We ran r²SCAN on CsK3H4 (I4/mmm) (+0.8% biaxial strain in the (001) plane) and found that its strain perpendicular to the (001) plane is -0.250 %. When Cu3Sc3SiSe8 (P-4) (-3.6% biaxial strain in the (001) plane) is calculated with HSE, the strain perpendicular to the (001) plane is 5.028 %. We ran r²SCAN on RuCo$_{2}$NiSi$_{8}$ (P4/mmm, no. 123) (+1% biaxial strain in the (001) plane) and found that its strain perpendicular to the (001) plane is -1.651 %. When Ti2CuPd5 (I4/mmm) (-3.6% biaxial strain in the (001) plane) is calculated with r²SCAN, the strain perpendicular to the (001) plane is 3.995 %. When MgZn$_{2}$O$_{3}$ (I4/mmm, no. 139) (+2.25% biaxial strain in the (001) plane) is calculated with r²SCAN, the strain perpendicular to the (001) plane is -2.055 %. When La3AuGa2 (P4/mmm) (-0.75% biaxial strain in the (001) plane) is calculated with r²SCAN, the strain perpendicular to the (001) plane is 1.027 %. When Co3CuAl2 (P4mm) (+3% biaxial strain in the (001) plane) is calculated with GGA-PBEsol, the strain perpendicular to the (001) plane is -4.107 %. We ran GGA-PBEsol on GdIr$_{2}$Si$_{2}$ (I4/mmm, no. 139) (+2% biaxial strain in the (001) plane) and found that its strain perpendicular to the (001) plane is -1.269 %. When Li2RaGeSe4 (I-42m) (-1.6% biaxial strain in the (001) plane) is calculated with HSE, the strain perpendicular to the (001) plane is 1.841 %. We ran r²SCAN on GaAl4P5 (I-4) (-0.8% biaxial strain in the (001) plane) and found that its strain perpendicular to the (001) plane is 0.758 %. We ran r²SCAN on AgZnPO4 (I-4) (+0.8% biaxial strain in the (001) plane) and found that its strain perpendicular to the (001) plane is -1.341 %. We ran r²SCAN on Ag$_{2}$ZnPbS$_{4}$ (I$\bar{4}$, no. 82) (-0.5% biaxial strain in the (001) plane) and found that its strain perpendicular to the (001) plane is 0.758 %. When Nb$_{3}$Au$_{2}$ (I4/mmm, no. 139) (+2.4% biaxial strain in the (001) plane) is calculated with r²SCAN, the strain perpendicular to the (001) plane is -2.096 %. We ran r²SCAN on CoPt$_{8}$ (I4/mmm, no. 139) (-0.75% biaxial strain in the (001) plane) and found that its strain perpendicular to the (001) plane is 0.959 %. When TiSnO4 (I-4m2) (+3% biaxial strain in the (001) plane) is calculated with r²SCAN, the strain perpendicular to the (001) plane is -3.439 %. When Ta$_{2}$Co (I4/mcm, no. 140) (-3% biaxial strain in the (001) plane) is calculated with r²SCAN, the strain perpendicular to the (001) plane is 2.354 %. We ran r²SCAN+rVV10 on WOCl4 (I4) (+0.5% biaxial strain in the (001) plane) and found that its strain perpendicular to the (001) plane is -0.118 %. When Hf$_{4}$TaW$_{3}$Si$_{4}$ (I$\bar{4}$2m, no. 121) (-2.25% biaxial strain in the (001) plane) is calculated with GGA-PBEsol, the strain perpendicular to the (001) plane is 1.198 %. When YScInN$_{3}$ (I4mm, no. 107) (-0.8% biaxial strain in the (001) plane) is calculated with r²SCAN, the strain perpendicular to the (001) plane is 0.721 %. When kesterite CZTSe (I$\bar{4}$, no. 82) (-1% biaxial strain in the (001) plane) is calculated with r²SCAN, the strain perpendicular to the (001) plane is 1.214 %. We ran r²SCAN on δ′-Ti2N (I41/amd) (+1% biaxial strain in the (001) plane) and found that its strain perpendicular to the (001) plane is -0.596 %. We ran r²SCAN on V$_{8}$Au (I4/mmm, no. 139) (+1% biaxial strain in the (001) plane) and found that its strain perpendicular to the (001) plane is -1.034 %. When BaYSe$_{2}$F (P4/mmm, no. 123) (-1% biaxial strain in the (001) plane) is calculated with r²SCAN, the strain perpendicular to the (001) plane is 0.233 %. When FeCo$_{2}$Sb (I4/mmm, no. 139) (-1.5% biaxial strain in the (001) plane) is calculated with GGA-PBEsol, the strain perpendicular to the (001) plane is 1.995 %. When LaRu$_{2}$SiAs (I4mm, no. 107) (-1% biaxial strain in the (001) plane) is calculated with r²SCAN, the strain perpendicular to the (001) plane is 1.010 %. We ran r²SCAN on Ta$_{8}$AlGaGe$_{2}$ (P422, no. 89) (-1.2% biaxial strain in the (001) plane) and found that its strain perpendicular to the (001) plane is 1.099 %. When L10 MnPd (+0.5% biaxial strain in the (001) plane) is calculated with r²SCAN, the strain perpendicular to the (001) plane is -0.675 %. We ran r²SCAN on ZrNbAs (I4/mmm) (+1.6% biaxial strain in the (001) plane) and found that its strain perpendicular to the (001) plane is -0.943 %. We ran r²SCAN on LaAgSi (I4$_{1}$md, no. 109) (+2.4% biaxial strain in the (001) plane) and found that its strain perpendicular to the (001) plane is -2.071 %. When Ge$_{5}$Si (I$\bar{4}$m2, no. 119) (-0.8% biaxial strain in the (001) plane) is calculated with HSE, the strain perpendicular to the (001) plane is 0.573 %. When Sc$_{2}$InAlN$_{4}$ (P4mm, no. 99) (+0.75% biaxial strain in the (001) plane) is calculated with HSE, the strain perpendicular to the (001) plane is -0.567 %. We ran r²SCAN on thorium nitride bromide (P4/nmm, no. 129) (-1.5% biaxial strain in the (001) plane) and found that its strain perpendicular to the (001) plane is 4.585 %.